formula & case & functional & remark & quadrupole coupling C_Q of ¹⁷O [MHz] \\
\hline
amorphous form of InGaZnO$_{4}$ & O atom (bonded to 1 In, 1 Ga and 1 Zn; to 1 In, 1 Ga and 2 Zn without the defect; 2.86 Å from the defect) at interstitial H (charge +1; as a hydroxyl; nearest metals In at 2.6 Å, Ga at 2.7 Å, Zn at 2.7 Å, Zn at 2.8 Å and Ga at 3.0 Å) & LAK on r²SCAN geometries & such values missed their lab check; a learned potential made the glass & 5.59 \\